SnInScHgS6 (001) surface (I41md) | r2SCAN+rVV10 | surface energy per unit area: 0.5 J/m2
TiSc4Ge3 (2-1-12) surface (P-31m) | r²SCAN | surface energy per unit area: 1.5 J/m2
Hf11N15 (10-3) surface (C2/m) | r²SCAN | surface energy per unit area: 1.4 J/m2
ordered Hf0.5Zr0.5O2 (102) surface (P21) | r²SCAN | surface energy per unit area: 1.5 J/m2
BaO2 (Pa-3), (100) surface | r2SCAN+rVV10 | surface energy per unit area: 0.4 J/m2
BiICl4 (010) surface (C2/c) | r2SCAN+D4 | surface energy per unit area: 0.1 J/m2
Sr2Th3Sn3C (P63/mcm), (10-10) surface | r²SCAN | surface energy per unit area: 0.9 J/m2
Nb4CN3 (P-6m2), (21-30) surface | r²SCAN | surface energy per unit area: 2.9 J/m2
Zn2Mg9As4Te5 (0001) surface (R-3m) | r2SCAN+rVV10 | surface energy per unit area: 0.7 J/m2
CuTi4O2 (10-13) surface (P63/mmc) | r²SCAN | surface energy per unit area: 1.6 J/m2
Zn2NiTi (100) surface (F-43m), no spin | r²SCAN | surface energy per unit area: 2.0 J/m2
CaNa2Cl4 (100) surface (Pbam) | r²SCAN | surface energy per unit area: 0.3 J/m2
Al3CdAg4 (10-10) surface (P3m1) | PBEsol | surface energy per unit area: 0.9 J/m2
AlSb (331) surface | r2SCAN+rVV10 (remark: may be polar) | surface energy per unit area: 1.0 J/m2
WMgN2 (11-20) surface (R3m) | r²SCAN | surface energy per unit area: 3.4 J/m2
Y12AuTa3O28 (P2), (10-1) surface | r²SCAN (remark: may be polar) | surface energy per unit area: 1.1 J/m2
ordered In0.5Al1.5Te3 (11-20) surface (P32) | r2SCAN+rVV10 (remark: perhaps lowered by a distortion) | surface energy per unit area: 0.5 J/m2
Pt2Ge (001) surface (I4/mmm) | r²SCAN | surface energy per unit area: 1.2 J/m2
Ni3YP3 (001) surface (I4/mmm), no spin | PBEsol | surface energy per unit area: 0.9 J/m2
WIn2O6 (11-20) surface (P321) | r²SCAN | surface energy per unit area: 1.2 J/m2
BiGa8As7 (110) surface (F-43m) | r²SCAN | surface energy per unit area: 0.6 J/m2
NaAgSnTe2 (P4/nmm), (110) surface | r2SCAN+rVV10 (remark: perhaps lowered by a distortion) | surface energy per unit area: 0.4 J/m2
ReCuO4 (112) surface (Cmcm) | r2SCAN+U+rVV10 | surface energy per unit area: 0.4 J/m2
MoAlGe (F222), (001) surface | r²SCAN | surface energy per unit area: 2.0 J/m2
RuSiAsP (111) surface (Pnma) | r²SCAN | surface energy per unit area: 1.5 J/m2
Ta7Hf9N24 (11-1) surface (C2) | r²SCAN | surface energy per unit area: 1.4 J/m2
RbCuZrS3 (Pnma), (201) surface | r²SCAN | surface energy per unit area: 0.5 J/m2
Pb3CdRu4O14 (C2), (010) surface | r²SCAN | surface energy per unit area: 0.9 J/m2
Ag2HgGeSe4 (I-4), (001) surface | r2SCAN+rVV10 (remark: may be polar) | surface energy per unit area: 0.4 J/m2
KCu5Si3 (Cmcm), (021) surface | PBEsol | surface energy per unit area: 1.0 J/m2
In2PtPd (01-13) surface (P-3m1) | r²SCAN | surface energy per unit area: 0.9 J/m2
Sc2Ba2O5 (130) surface (Cmmm) | r²SCAN | surface energy per unit area: 0.8 J/m2